Relaxed structures from a DFT study of Nb on Al's site in ScAl7N8 (Cm)

They can include metastable forms and reference structures, such as a clean host or a free molecule. Learned potentials proposed many of the starting structures, and made any amorphous part.

A periodic cell (Al27N32NbSc4, charge -2), relaxed in r2SCAN with forces of up to 0.41 eV/Å left:
64
Lattice="-5.0116 6.3218 5.4805 5.0116 6.3218 -5.4805 -5.0257 6.3218 -5.484" pbc="T T T"
Al 0.003 11.072 -8.182
N -0.667 9.535 -7.449
Al -2.519 9.472 -7.327
Al -2.451 12.634 -7.288
N -0.551 12.633 -7.278
Al -2.518 15.794 -7.326
Sc -0.031 9.243 -5.5
N 2.069 9.447 -5.472
N -3.043 9.451 -5.466
N -2.941 12.634 -5.462
N -3.041 15.816 -5.465
Al -4.992 9.426 -5.437
Al -4.99 15.843 -5.437
Sc -5.018 12.633 -5.33
Al 2.545 7.876 -4.552
Al -2.423 11.041 -4.565
Al -2.422 14.225 -4.564
N -5.584 7.939 -4.473
Al -2.485 7.88 -4.48
N -5.618 10.886 -4.499
N -0.557 11.097 -4.544
N -5.617 14.382 -4.5
N -5.584 17.328 -4.473
N -0.695 7.835 -4.216
N -3.045 11.02 -2.765
Al 0.01 11.038 -2.781
N -3.046 14.246 -2.766
N -3.116 4.733 -2.666
N 1.938 4.758 -2.704
Al -5.009 7.873 -2.702
N -3.117 7.889 -2.667
N 1.937 7.865 -2.705
Al -4.969 10.936 -2.745
Al -4.97 14.331 -2.746
Al 0.036 4.754 -2.597
Al 0.035 7.869 -2.599
N -5.646 12.634 -2.218
N -5.678 9.409 -1.968
N -0.594 12.633 -1.996
Al -7.529 12.633 -1.929
Al -2.475 12.633 -1.872
Al -2.44 3.147 -1.803
N -0.526 3.115 -1.768
Al -2.492 6.312 -1.792
N -0.604 6.312 -1.761
Al -2.439 9.474 -1.803
N -0.524 9.508 -1.767
Nb -5.239 12.629 -0.318
Al -4.981 6.312 0.037
N -2.942 9.498 0.009
Sc -5.043 9.703 -0.02
N -7.885 12.634 -0.044
N -2.901 12.633 -0.033
N -3.025 6.31 0.053
Al -2.478 4.68 0.936
N -5.568 7.847 0.937
Al -2.478 7.942 0.934
Al -2.466 11.069 0.929
Al -7.497 11.067 1.001
N -5.707 11.111 1.267
N -3.108 4.715 2.734
Al -5.001 7.906 2.7
N -3.108 7.907 2.732
Sc -4.989 6.312 5.436

A periodic cell (Al27N32NbSc4, charge -2, atomic moments summing to 1.3 μB), relaxed in r2SCAN with forces of up to 0.39 eV/Å left:
64
Lattice="-5.0116 6.3218 5.4805 5.0116 6.3218 -5.4805 -5.0257 6.3218 -5.484" pbc="T T T"
Al 0.016 11.054 -8.171
N -0.672 9.509 -7.431
Al -2.532 9.478 -7.326
Al -2.455 12.643 -7.309
N -0.551 12.642 -7.299
Al -2.532 15.805 -7.326
Sc 0.01 9.281 -5.497
N -3.046 9.47 -5.477
N 2.103 9.478 -5.471
N -2.927 12.643 -5.479
N -3.048 15.816 -5.477
N 2.37 6.32 -5.433
Al -4.981 9.467 -5.449
Sc -5.001 12.642 -5.387
Al -4.982 15.817 -5.448
Al -2.422 11.048 -4.572
N -0.553 11.106 -4.555
Al -2.42 14.238 -4.575
Al -2.536 7.865 -4.502
Al 2.599 7.934 -4.518
N -5.548 8.01 -4.453
N -5.607 10.932 -4.503
N -5.605 14.351 -4.501
N -5.548 17.274 -4.452
N -0.721 7.821 -4.309
N -3.045 11.021 -2.773
Al 0.006 11.056 -2.785
N -3.041 14.265 -2.777
N -3.108 4.738 -2.665
Al 0.007 4.766 -2.667
N 1.922 4.757 -2.716
Al -4.997 7.909 -2.691
N -3.109 7.904 -2.666
Al 0.006 7.873 -2.665
N 1.921 7.884 -2.717
Al -4.975 10.99 -2.743
Al -4.972 14.292 -2.74
N -5.72 12.641 -2.141
N -0.614 12.642 -2.03
N -5.684 9.453 -1.95
Al -7.591 12.642 -1.879
Al -2.516 12.643 -1.862
N -0.522 3.137 -1.791
Al -2.432 3.159 -1.812
Al -2.5 6.321 -1.798
N -0.615 6.319 -1.818
Al -2.432 9.482 -1.812
N -0.523 9.503 -1.791
Nb -4.909 12.642 -0.312
Al -4.985 6.319 0.025
N -3.03 6.32 0.044
N -2.91 9.484 0.01
Sc -5.003 9.679 -0.015
N -8.033 12.642 -0.03
Sc -0.147 12.642 -0.029
Al -2.465 4.715 0.942
N -5.564 7.854 0.926
Al -2.463 7.926 0.941
Al -2.413 11.027 0.963
Al -7.548 11.097 0.98
N -5.733 11.14 1.17
N -3.114 4.724 2.732
Al -5.004 7.906 2.695
N -3.113 7.916 2.731

A periodic cell (Al27N32NbSc4, charge -4), relaxed in r2SCAN with forces of up to 0.24 eV/Å left:
64
Lattice="-5.0116 6.3218 5.4805 5.0116 6.3218 -5.4805 -5.0257 6.3218 -5.484" pbc="T T T"
Al 0.036 11.048 -8.184
N -0.674 9.53 -7.451
Al -2.525 9.467 -7.338
Al -2.431 12.642 -7.325
N -0.526 12.642 -7.315
Sc 0.058 9.269 -5.553
N -3.113 6.32 -5.457
N -3.034 9.464 -5.498
N 2.159 9.505 -5.46
N -2.894 12.642 -5.497
N -3.034 15.82 -5.498
N 2.43 6.32 -5.378
Al -4.958 9.499 -5.419
Sc -4.966 12.642 -5.377
Al -4.958 15.784 -5.419
Al -2.363 11.027 -4.611
N -0.508 11.11 -4.597
Al -2.362 14.257 -4.611
Al -2.529 7.865 -4.508
Al 2.614 7.94 -4.521
N -5.531 8.042 -4.449
N -5.546 10.967 -4.427
N -5.546 14.317 -4.426
N -5.531 17.242 -4.449
N -0.71 7.866 -4.325
N -2.902 10.921 -2.848
Al -0.054 11.043 -2.796
N -2.902 14.363 -2.848
N -3.088 4.755 -2.655
Al 0.028 4.767 -2.688
N 1.937 4.758 -2.721
Al -4.975 7.915 -2.704
N -3.088 7.886 -2.656
Al 0.027 7.874 -2.689
N 1.937 7.883 -2.721
Al -4.854 11.051 -2.608
Al -4.855 14.233 -2.607
N -5.992 12.641 -2.12
N -5.686 9.432 -1.97
N -0.631 12.642 -2.035
Al -7.536 9.496 -1.857
Al -2.385 3.184 -1.814
N -0.492 3.174 -1.766
Al -2.468 6.321 -1.792
N -0.586 6.321 -1.826
Al -2.384 9.456 -1.815
N -0.491 9.467 -1.766
Al -7.771 12.642 -1.84
Al -2.716 12.642 -1.835
Nb -5.066 12.638 -0.461
Sc -4.954 9.694 -0.072
Al -4.937 6.32 0.013
N -2.852 9.457 0.02
Sc -0.266 12.642 -0.026
N -2.979 6.321 0.054
N -5.519 7.853 0.883
Al -2.418 4.727 0.993
Al -2.418 7.914 0.993
Al -2.398 11.022 0.96
Al -7.541 11.097 0.973
N -5.722 11.095 1.157
N -3.176 4.703 2.732
Al -5.065 7.92 2.684
N -3.176 7.938 2.731

A periodic cell (Al27N32NbSc4, charge -4, atomic moments summing to 1.2 μB), relaxed in r2SCAN with forces of up to 0.36 eV/Å left:
64
Lattice="-5.0116 6.3218 5.4805 5.0116 6.3218 -5.4805 -5.0257 6.3218 -5.484" pbc="T T T"
Al 0.032 11.105 -8.218
N -0.655 9.599 -7.502
Al -2.486 9.448 -7.318
Al -2.446 12.642 -7.271
N -0.54 12.641 -7.283
N 2.138 6.32 -5.474
Sc -0.066 9.235 -5.545
N 2.053 9.44 -5.479
N -3.039 9.469 -5.467
N -2.961 12.642 -5.451
N -3.04 15.814 -5.467
Al -4.977 9.405 -5.447
Al -4.977 15.878 -5.446
Sc -5.044 12.641 -5.218
Al -2.43 11.051 -4.559
N -0.57 11.114 -4.559
Al -2.43 14.233 -4.558
N -5.582 7.928 -4.491
Al -2.427 7.883 -4.528
Al 2.545 7.878 -4.534
N -5.627 10.831 -4.527
N -5.628 14.451 -4.527
N -5.582 17.356 -4.49
N -0.652 7.887 -4.169
N -3.05 11.016 -2.769
Al 0.001 11.056 -2.795
N -3.051 14.268 -2.768
N -3.087 4.753 -2.687
N 1.954 4.759 -2.676
Al -4.979 7.854 -2.739
N -3.087 7.887 -2.685
N 1.954 7.882 -2.676
Al -4.999 10.955 -2.716
Al -4.998 14.327 -2.718
Al 0.057 4.76 -2.562
Al 0.058 7.882 -2.558
N -5.66 12.642 -2.496
N -5.666 9.359 -2.024
N -0.635 12.642 -2.029
Al -7.432 12.641 -1.931
N -0.527 3.108 -1.766
Al -2.439 3.156 -1.809
Al -2.459 6.319 -1.794
Al -7.496 9.515 -1.836
Al -2.44 9.485 -1.808
N -0.528 9.534 -1.765
Al -2.539 12.641 -1.841
N -0.577 6.32 -1.709
Nb -5.304 12.652 -0.305
Sc -5.079 9.729 -0.068
Al -4.977 6.32 0.032
N -2.959 9.521 0.002
N -7.893 12.643 -0.037
N -3.017 6.32 0.052
Al -2.475 4.67 0.939
N -5.581 7.848 0.922
Al -2.476 7.97 0.94
Al -7.438 11.079 0.949
Al -2.467 11.083 0.945
N -5.663 11.081 1.307
N -3.124 4.726 2.726
Al -5.011 7.907 2.685
N -3.124 7.913 2.728
Sc -4.977 6.32 5.396

A periodic cell (Al27N32NbSc4, charge -3, atomic moments summing to 1.8 μB), relaxed in r2SCAN with forces of up to 0.21 eV/Å left:
64
Lattice="-5.0116 6.3218 5.4805 5.0116 6.3218 -5.4805 -5.0257 6.3218 -5.484" pbc="T T T"
Al 0.015 11.04 -8.17
N -0.676 9.504 -7.421
Al -2.532 9.475 -7.33
Al -2.452 12.642 -7.327
N -0.548 12.642 -7.308
Al -2.532 15.809 -7.33
N 2.474 6.32 -5.454
Sc 0.053 9.265 -5.508
N -3.058 9.475 -5.49
N 2.152 9.517 -5.479
N -2.906 12.642 -5.495
N -3.058 15.809 -5.49
Al -4.983 9.488 -5.439
Sc -4.978 12.642 -5.387
Al -4.984 15.796 -5.439
Al -2.4 11.037 -4.591
N -0.535 11.104 -4.569
Al -2.4 14.247 -4.591
Al -2.56 7.862 -4.514
Al 2.606 7.953 -4.547
N -5.575 10.954 -4.469
N -5.575 14.329 -4.469
N -5.54 8.033 -4.447
N -5.54 17.251 -4.446
N -0.756 7.846 -4.321
N -3.011 11.011 -2.8
Al 0.016 11.053 -2.797
N -3.011 14.273 -2.8
N -3.114 4.739 -2.663
Al -0.003 4.763 -2.686
N 1.92 4.757 -2.737
Al -4.997 7.922 -2.69
N -3.114 7.902 -2.663
Al -0.003 7.878 -2.687
N 1.92 7.884 -2.737
Al -4.957 11.042 -2.658
Al -4.957 14.242 -2.658
N -5.736 12.642 -2.085
N -0.591 12.642 -2.053
N -5.688 9.459 -1.94
Al -2.493 12.642 -1.895
N -0.51 3.142 -1.794
Al -2.417 3.162 -1.825
Al -2.495 6.32 -1.802
N -0.608 6.32 -1.826
Al -2.417 9.478 -1.825
N -0.51 9.498 -1.794
Al -7.568 12.642 -1.847
Nb -4.747 12.641 -0.179
Al -4.971 6.32 0.023
N -3.013 6.32 0.043
N -2.86 9.445 0.002
Sc -4.959 9.697 -0.028
N -8.091 12.642 -0.02
Sc -0.209 12.642 -0.029
N -5.547 7.858 0.911
Al -2.406 11.01 0.934
Al -2.431 4.732 0.958
Al -2.431 7.909 0.958
Al -7.571 11.1 0.966
N -5.768 11.115 1.16
N -3.111 4.728 2.735
Al -4.996 7.908 2.683
N -3.111 7.913 2.735

A periodic cell (Al27N32NbSc4, charge -3, atomic moments summing to 3 μB), relaxed in r2SCAN with forces of up to 0.18 eV/Å left:
64
Lattice="-5.0116 6.3218 5.4805 5.0116 6.3218 -5.4805 -5.0257 6.3218 -5.484" pbc="T T T"
Al 0.01 11.027 -8.173
N -0.653 9.47 -7.406
Al -2.52 9.464 -7.308
Al -2.437 12.642 -7.309
N -0.536 12.642 -7.303
Sc 0.058 9.341 -5.493
Al -5.002 9.499 -5.46
N -3.084 9.49 -5.485
N 2.161 9.515 -5.482
N -2.915 12.642 -5.48
Al -5.003 15.785 -5.46
N -3.084 15.794 -5.485
Nb 0.327 6.32 -5.405
Sc -4.99 12.642 -5.437
Al -2.428 11.041 -4.575
N -0.555 11.116 -4.559
Al -2.428 14.243 -4.575
Al -2.605 7.876 -4.532
Al 2.596 7.94 -4.526
N -5.58 10.97 -4.485
N -5.58 14.314 -4.485
N -0.804 7.92 -4.379
N -5.54 8.047 -4.447
N -5.54 17.237 -4.447
Al 0.041 4.807 -2.766
Al 0.041 7.834 -2.766
N -3.037 11.027 -2.771
Al 0.03 11.049 -2.79
N -3.037 14.257 -2.771
N -3.121 4.734 -2.67
N 1.972 4.738 -2.694
Al -5.001 7.935 -2.693
N -3.122 7.906 -2.67
N 1.972 7.903 -2.694
Al -4.978 11.07 -2.687
Al -4.978 14.213 -2.687
N -5.717 12.642 -2.052
N -0.575 12.642 -2.068
N -0.626 6.32 -1.87
N -5.664 9.492 -1.925
Al -2.465 12.642 -1.894
Al -2.407 3.17 -1.833
N -0.504 3.163 -1.825
Al -2.506 6.32 -1.818
Al -7.532 9.499 -1.828
Al -2.408 9.47 -1.833
N -0.504 9.478 -1.825
Al -7.54 12.642 -1.832
Al -4.974 6.32 0.023
N -3.022 6.32 0.037
N -2.851 9.447 -0.001
Sc -4.954 9.621 -0.012
N -8.114 12.642 -0.017
N -2.473 12.642 -0.009
Sc -0.226 12.642 -0.031
N -5.566 7.846 0.922
Al -7.616 11.086 0.948
Al -2.429 4.736 0.958
Al -2.429 7.904 0.958
Al -2.416 11.023 0.954
N -5.816 11.042 1.101
N -3.099 4.727 2.738
Al -4.982 7.913 2.69
N -3.099 7.913 2.738

A periodic cell (Al27N32NbSc4, charge -1, atomic moments summing to 0.8 μB), relaxed in r2SCAN with forces of up to 0.22 eV/Å left:
64
Lattice="-5.0116 6.3218 5.4805 5.0116 6.3218 -5.4805 -5.0257 6.3218 -5.484" pbc="T T T"
Al 0 11.044 -8.166
N -0.667 9.488 -7.411
Al -2.533 9.473 -7.319
Al -2.463 12.634 -7.307
N -0.563 12.634 -7.293
Al -2.532 15.794 -7.32
Sc -0.018 9.29 -5.463
N -3.059 9.463 -5.467
N 2.079 9.477 -5.473
N -2.933 12.633 -5.473
N -3.058 15.803 -5.467
Al -4.996 9.456 -5.449
Sc -5.005 12.633 -5.4
Al -4.996 15.81 -5.449
Al -2.439 11.039 -4.563
Al -2.439 14.227 -4.563
Al -2.557 7.856 -4.492
Al 2.579 7.932 -4.541
N -5.576 7.99 -4.456
N -5.618 10.93 -4.506
N -0.568 11.1 -4.532
N -5.618 14.336 -4.506
N -5.576 17.276 -4.456
N -0.744 7.78 -4.302
Al -4.993 10.973 -2.762
Al 0.04 11.043 -2.778
Al -4.994 14.294 -2.762
N -3.125 4.723 -2.664
Al -0.004 4.759 -2.654
N 1.916 4.751 -2.729
Al -5.012 7.901 -2.685
N -3.125 7.9 -2.665
Al -0.005 7.863 -2.653
N 1.916 7.873 -2.729
N -3.069 11.032 -2.747
N -3.07 14.235 -2.747
N -5.599 12.633 -2.036
N -0.562 12.634 -2.023
N -5.678 9.458 -1.93
Al -7.527 12.633 -1.853
Al -2.411 12.633 -1.946
N -0.53 3.125 -1.797
Al -2.445 3.153 -1.808
Al -2.519 6.311 -1.798
N -0.629 6.311 -1.817
Al -2.444 9.469 -1.808
N -0.529 9.497 -1.797
Nb -4.833 12.632 -0.16
N -2.711 12.633 -0.053
Al -4.998 6.312 0.032
N -3.046 6.312 0.045
N -2.933 9.468 0.007
Sc -5.029 9.655 0.018
N -8.03 12.634 -0.023
Sc -0.099 12.633 -0.024
Al -2.475 4.712 0.936
N -5.579 7.846 0.948
Al -2.475 7.911 0.937
Al -2.432 11.012 0.94
Al -7.57 11.089 0.988
N -5.756 11.164 1.178
N -3.079 4.729 2.744
Al -4.971 7.903 2.703
N -3.079 7.894 2.745

A periodic cell (Al27N32NbSc4, charge -1, atomic moments summing to 2 μB), relaxed in r2SCAN with forces of up to 0.33 eV/Å left:
64
Lattice="-5.0116 6.3218 5.4805 5.0116 6.3218 -5.4805 -5.0257 6.3218 -5.484" pbc="T T T"
Al -0.002 11.053 -8.196
N -0.641 9.477 -7.422
Al -2.518 9.472 -7.325
Al -2.452 12.646 -7.296
N -0.543 12.635 -7.29
Al -2.521 15.805 -7.333
N 2.086 6.339 -5.473
N -3.039 9.478 -5.468
Sc 0.002 9.49 -5.473
N 2.071 9.468 -5.464
N -2.965 12.646 -5.477
Al -5.005 15.837 -5.478
N -3.065 15.801 -5.479
Al -4.987 9.45 -5.437
Sc -5.039 12.643 -5.415
Al -2.449 14.22 -4.554
N -5.57 7.945 -4.499
Al -2.468 7.921 -4.502
Al 2.566 7.893 -4.535
N -5.603 10.92 -4.509
Al -2.466 11.079 -4.547
N -0.589 11.173 -4.512
N -5.624 14.375 -4.549
N -5.578 17.325 -4.491
N -0.62 7.932 -4.379
Al 0.011 11.083 -2.754
Al -4.973 14.299 -2.82
N -3.121 4.726 -2.671
N 1.952 4.755 -2.708
Al -4.997 7.888 -2.729
N -3.09 7.905 -2.702
Al 0.045 7.898 -2.677
N 1.942 7.88 -2.716
Al -4.981 11.017 -2.728
N -3.06 11.042 -2.747
N -3.066 14.254 -2.743
Al 0.05 4.728 -2.616
N -5.615 12.691 -2.19
N -5.676 9.433 -2
N -0.612 12.649 -1.952
N -0.613 6.328 -1.876
Al -7.465 12.648 -1.925
N -0.527 3.125 -1.763
Al -2.435 3.154 -1.804
Al -2.5 6.318 -1.82
Al -2.437 9.493 -1.821
N -0.527 9.511 -1.815
Al -2.511 12.643 -1.836
Sc -5.012 9.574 -0.055
Nb -5.231 12.5 -0.085
Al -4.979 6.342 0.028
N -3.024 6.321 0.032
N -2.927 9.501 -0.003
Sc -9.957 12.638 -0.036
N -7.816 12.629 -0.015
Al -2.451 4.711 0.946
Al -2.474 7.942 0.933
Al -2.46 11.079 0.93
N -5.592 7.829 0.959
Al -7.524 11.012 1.003
N -5.711 10.96 1.239
N -3.102 4.741 2.741
Al -5.006 7.904 2.72
N -3.107 7.91 2.74

A periodic cell (Al27N32NbSc4, charge +1, atomic moments summing to 0.8 μB), relaxed in r2SCAN with forces of up to 0.27 eV/Å left:
64
Lattice="-5.0116 6.3218 5.4805 5.0116 6.3218 -5.4805 -5.0257 6.3218 -5.484" pbc="T T T"
Al 0.012 11.046 -8.206
N -0.629 9.465 -7.417
Al -2.514 9.467 -7.329
Al -2.442 12.633 -7.305
N -0.531 12.633 -7.297
Al -4.997 9.453 -5.47
N -3.047 9.476 -5.476
Sc 0.005 9.509 -5.48
N 2.067 9.462 -5.484
N -2.967 12.633 -5.49
Al -4.996 15.814 -5.469
N -3.046 15.791 -5.476
Al -2.47 11.074 -4.555
Al -2.47 14.192 -4.554
Al -2.511 7.932 -4.507
Al 2.563 7.902 -4.543
N -5.583 7.954 -4.502
N -5.611 10.934 -4.53
N -0.591 11.158 -4.497
N -5.611 14.333 -4.53
N -5.583 17.313 -4.501
N -0.633 7.894 -4.396
Al -4.964 10.981 -2.806
Al -4.964 14.285 -2.805
N -3.094 4.715 -2.71
Al 0.059 4.726 -2.667
N 1.955 4.743 -2.727
Al -5 7.898 -2.727
N -3.095 7.908 -2.71
Al 0.058 7.896 -2.667
N 1.954 7.88 -2.726
N -3.069 11.038 -2.74
Al 0.021 11.069 -2.74
N -3.069 14.228 -2.74
N -5.57 12.633 -2.019
N -0.616 6.311 -1.937
N -5.64 9.479 -1.936
Al -7.495 12.633 -1.915
Al -2.487 12.633 -1.86
N -0.604 12.633 -1.918
Al -2.436 3.144 -1.825
N -0.524 3.132 -1.815
Al -2.507 6.311 -1.841
Al -7.525 9.477 -1.848
Al -2.436 9.477 -1.825
N -0.523 9.49 -1.814
Al -4.975 6.311 0.022
N -3.023 6.311 0.013
Sc -0.012 6.311 0.007
Sc -5.005 9.435 0
N -2.944 9.482 -0.004
Sc -9.939 12.633 -0.013
N -7.802 12.633 -0.021
Nb -5.182 12.633 -0.048
N -3.016 12.633 -0.002
Al -2.462 4.71 0.929
Al -2.461 7.913 0.929
Al -2.448 11.043 0.937
N -5.602 7.786 0.984
Al -7.522 11.013 0.974
N -5.644 11.051 1.084
N -3.084 4.734 2.739
Al -4.99 7.875 2.74
N -3.083 7.888 2.739

A periodic cell (Al27N32NbSc4, charge +2), relaxed in r2SCAN with forces of up to 0.14 eV/Å left:
64
Lattice="-5.0116 6.3218 5.4805 5.0116 6.3218 -5.4805 -5.0257 6.3218 -5.484" pbc="T T T"
Al 0.033 10.98 -8.235
N -0.643 9.471 -7.416
Al -2.521 9.473 -7.337
Al -2.519 12.607 -7.288
N -0.561 12.584 -7.273
Al -2.601 15.828 -7.306
N -2.965 6.326 -5.484
Al 0.031 6.323 -5.458
N 1.986 6.318 -5.471
Al -4.97 9.537 -5.513
N -3.039 9.481 -5.47
Sc -0.005 9.491 -5.492
N 2.07 9.486 -5.486
N -2.961 12.643 -5.473
Sc -5.034 12.654 -5.469
N -3.033 15.812 -5.458
Al -4.987 15.8 -5.444
Al -2.431 7.889 -4.597
Al 2.472 7.913 -4.565
N -0.567 7.815 -4.49
N -5.629 8.018 -4.537
N -5.602 10.962 -4.489
Al -2.469 11.076 -4.536
N -0.592 11.146 -4.489
Al -2.472 14.212 -4.533
N -5.609 14.322 -4.489
N -5.603 17.305 -4.502
Al -4.971 11.115 -2.753
N -3.085 4.731 -2.722
N 1.932 4.746 -2.729
Al 0.027 4.763 -2.736
Nb -5.031 7.906 -2.729
N -3.071 7.92 -2.728
Al 0.038 7.884 -2.73
N 1.98 7.884 -2.72
N -3.081 11.045 -2.722
Al 0.029 11.084 -2.742
Al -4.988 14.242 -2.733
N -3.083 14.24 -2.729
N -0.633 12.643 -1.956
N -0.614 6.327 -1.93
N -5.671 9.528 -1.942
Al -2.514 12.653 -1.852
Al -2.439 3.152 -1.833
N -0.525 3.165 -1.838
Al -2.475 6.271 -1.81
Al -2.399 9.534 -1.795
N -0.501 9.484 -1.818
Al -7.461 12.652 -1.835
N -5.546 12.652 -1.817
N -3.028 6.319 0.018
Sc -5.022 9.51 0.036
N -2.956 9.484 -0.003
Sc -0.003 12.622 -0.047
Al -4.967 6.31 0.093
Al -2.462 7.921 0.95
Al -7.484 11.087 0.947
Al -2.463 11.051 0.945
Al -2.46 4.72 0.95
N -5.596 7.824 0.976
N -5.605 11.172 0.993
Al -4.981 7.887 2.743
N -3.075 4.761 2.756
N -3.08 7.886 2.752

A periodic cell (Al27N32NbSc4, atomic moments summing to 1.4 μB), relaxed in r2SCAN with forces of up to 0.34 eV/Å left:
64
Lattice="-5.0116 6.3218 5.4805 5.0116 6.3218 -5.4805 -5.0257 6.3218 -5.484" pbc="T T T"
Al 0.04 10.959 -8.237
N -0.643 9.447 -7.426
Al -2.52 9.472 -7.333
Al -2.491 12.59 -7.281
Al -2.592 15.86 -7.317
N -0.575 12.432 -7.221
Al 0.031 6.309 -5.469
N 1.98 6.325 -5.465
Al -4.979 9.526 -5.488
N -3.026 9.483 -5.468
Sc -0.027 9.501 -5.491
N 2.04 9.504 -5.487
N -2.974 12.641 -5.467
Al -4.998 15.812 -5.453
N -3.055 15.804 -5.458
Al -2.432 7.879 -4.564
Al 2.52 7.932 -4.56
N -5.649 8.06 -4.571
N -0.551 7.809 -4.505
N -5.603 11.004 -4.524
Al -2.474 11.079 -4.529
N -0.603 11.151 -4.466
Al -2.476 14.21 -4.532
N -5.612 14.33 -4.493
N -5.603 17.305 -4.5
Al 0.031 4.74 -2.771
Al -4.985 11.135 -2.769
N -3.068 4.716 -2.736
N 1.932 4.737 -2.732
N -2.953 7.887 -2.731
Al 0.048 7.879 -2.741
N 1.989 7.881 -2.709
N -3.081 11.048 -2.717
Al 0.011 11.095 -2.723
Al -4.985 14.24 -2.741
N -3.082 14.238 -2.72
Nb -5.036 7.885 -2.554
N -0.591 6.306 -1.958
N -5.768 9.7 -1.969
N -0.633 12.65 -1.921
Al -2.435 3.155 -1.823
N -0.524 3.172 -1.835
Al -2.458 6.28 -1.831
Al -2.417 9.484 -1.807
N -0.496 9.48 -1.822
Al -2.51 12.648 -1.835
Al -7.463 12.655 -1.836
N -5.548 12.682 -1.832
Sc -5.02 9.43 -0.073
Sc -0.002 0.028 0.003
N -3.022 6.323 0.013
Sc -0.011 6.348 -0.013
N -2.927 9.492 0.002
N -7.961 12.645 -0.009
Al -4.982 6.32 0.085
Al -2.464 4.733 0.946
Al -2.466 7.926 0.944
Al -7.462 11.073 0.927
Al -2.466 11.053 0.94
N -5.619 7.801 1.022
N -5.588 11.139 0.958
N -3.112 4.792 2.74
Al -4.99 7.892 2.756
N -3.085 7.891 2.752

A periodic cell (Al27N32NbSc4, charge -2), relaxed in r2SCAN with forces of up to 0.33 eV/Å left:
64
Lattice="-5.0116 6.3218 5.4805 5.0116 6.3218 -5.4805 -5.0257 6.3218 -5.484" pbc="T T T"
Al 0.045 10.974 -8.293
N -0.632 9.446 -7.459
Al -2.503 9.478 -7.354
Al -2.489 12.58 -7.291
N -0.598 12.307 -7.112
N 1.976 6.331 -5.463
N -2.996 9.512 -5.483
Sc -0.067 9.536 -5.506
N 1.992 9.537 -5.505
Al -4.957 9.594 -5.524
N -2.984 12.644 -5.467
Al -4.987 15.797 -5.489
N -3.037 15.788 -5.485
Sc -5.048 6.418 -5.263
N -5.698 8.224 -4.668
Al 2.533 7.96 -4.574
N -5.589 11.072 -4.562
N -0.56 7.818 -4.54
Al -2.462 7.873 -4.545
Al -2.462 11.101 -4.521
Al -2.454 14.203 -4.536
N -5.61 14.324 -4.51
N -5.632 17.217 -4.538
N -0.598 11.171 -4.417
N -3.048 4.698 -2.762
Al 0.02 4.735 -2.828
Al 0.036 7.886 -2.778
Al -4.975 11.147 -2.798
Al -4.979 14.24 -2.759
N 1.916 4.728 -2.749
N -2.98 7.884 -2.733
N 1.972 7.88 -2.726
N -3.067 11.067 -2.72
Al 0.009 11.116 -2.671
N -3.074 14.234 -2.719
Nb -5.206 7.644 -2.571
N -5.754 9.729 -2.068
N -0.603 6.305 -2.015
N -0.523 3.205 -1.857
Al -2.48 6.297 -1.866
Al -7.546 9.524 -1.871
N -5.546 12.697 -1.852
Al -2.434 3.163 -1.826
Al -2.455 9.457 -1.824
N -0.512 9.468 -1.839
Al -7.467 12.65 -1.833
Al -2.473 12.651 -1.817
N -0.605 12.658 -1.833
Sc -5.072 9.333 -0.199
Sc -0.016 6.379 -0.068
N -3.001 6.319 0.013
N -2.964 9.475 -0.018
N -7.95 12.646 -0.015
Al -4.983 12.627 -0.014
Al -4.961 6.341 0.126
Al -2.454 4.739 0.944
Al -2.47 7.93 0.93
Al -2.476 11.034 0.919
Al -7.448 11.071 0.9
N -5.575 11.113 0.898
N -5.612 7.799 1.095
N -3.117 4.792 2.737
Al -4.984 7.887 2.811
N -3.075 7.893 2.753

A periodic cell (Al27N32NbSc4, charge -2, atomic moments summing to 1.4 μB), relaxed in r2SCAN with forces of up to 0.14 eV/Å left:
64
Lattice="-5.0116 6.3218 5.4805 5.0116 6.3218 -5.4805 -5.0257 6.3218 -5.484" pbc="T T T"
Al 0.027 11.019 -8.238
N -0.633 9.443 -7.443
Al -2.506 9.485 -7.337
Al -2.52 12.581 -7.266
Al -2.57 15.832 -7.318
N -0.682 12.324 -7.127
Al -4.981 9.521 -5.475
N -3.01 9.503 -5.472
N 2.013 9.528 -5.48
Sc -0.046 9.557 -5.499
N 1.968 6.319 -5.449
N -3.013 12.65 -5.438
Al -4.991 15.811 -5.44
N -3.052 15.797 -5.444
Sc -4.987 6.379 -5.311
Al -2.404 7.892 -4.56
N -5.707 8.11 -4.613
N -0.517 7.828 -4.543
Al 2.51 7.947 -4.545
N -5.586 11.003 -4.508
Al -2.464 11.1 -4.506
Al -2.477 14.207 -4.507
N -5.6 14.324 -4.481
N -5.634 17.258 -4.494
N -0.597 11.184 -4.415
Al 0.014 4.733 -2.783
N -2.806 7.95 -2.754
N -3.056 4.718 -2.728
N 1.901 4.727 -2.735
Al 0.001 7.885 -2.749
N 1.936 7.868 -2.702
Al -4.986 11.09 -2.744
N -3.07 11.063 -2.692
Al 0.025 11.123 -2.678
Al -4.976 14.235 -2.729
N -3.075 14.24 -2.689
Nb -4.946 7.746 -2.565
N -0.601 6.294 -1.965
N -5.775 9.67 -1.969
Al -2.435 3.17 -1.805
N -0.527 3.185 -1.826
Al -2.5 6.335 -1.835
Al -2.394 9.491 -1.801
N -0.472 9.498 -1.799
Al -7.453 12.645 -1.829
N -5.537 12.671 -1.843
Al -2.476 12.654 -1.797
N -0.606 12.655 -1.839
Sc -5.007 9.354 -0.116
Sc -0.044 6.342 -0.015
N -2.913 9.486 0.01
N -7.903 12.648 -0.009
Al -4.982 12.621 0.006
N -2.968 6.312 0.056
Al -4.965 6.359 0.055
Al -2.475 11.044 0.947
Al -7.439 11.069 0.932
N -5.57 11.115 0.939
Al -2.448 4.726 0.971
Al -2.455 7.928 0.958
N -5.633 7.798 1.082
N -3.104 4.785 2.758
Al -4.993 7.881 2.804
N -3.079 7.892 2.769
